DFT results

crystal & space group & system & theory & remark & result \\
\hline
LaAuTe$_2$ & C2/m, No. 12 & - & r²SCAN & - & average volume per atom 35.0 Å³ per atom \\
ordered Mg$_{0.5}$Hg$_{0.5}$SnAs$_{1.5}$P$_{0.5}$ & P1, No. 1 & (001) in-plane biaxial strain of +0.75% & PBEsol & - & average volume per atom 27.2 Å³ per atom \\
zirconium trisulfide & P2$_1$/m, No. 11 & +2.25% [100] uniaxial strain & MACE-MPA-0+D3(BJ) (machine-learned potential) & - & lowest optical phonon frequency at Γ (imaginary shown as negative) 55.20 cm-1 \\
BTeF & R3m, No. 160 & - & r2SCAN+D3(BJ) & - & theoretical minimum vertical band gap 2.917 eV \\
ZrTiTe4 & C2/m & +2.4% uniaxial strain along [100] & LDA & - & average volume per atom 27.4 Å³ per atom \\
chalcopyrite zinc silicon phosphide & I$\bar{4}$2d, No. 122 & - & rMS-RPBEl & - & average volume per atom 19.2 Å³ per atom \\
CsSnAlF$_6$ & P1, No. 1 & - & r²SCAN & doubtful; without LO-TO splitting & highest-frequency Γ mode without LO–TO splitting 643 cm-1 \\
CrSnGe & I4mm & - & LDA & doubtful: it includes the strain energy of another functional's geometry & CrSn$_2$–CrGe$_2$ mixing energy (I4/mmm endmembers as reference) 12.44 meV atom⁻¹ \\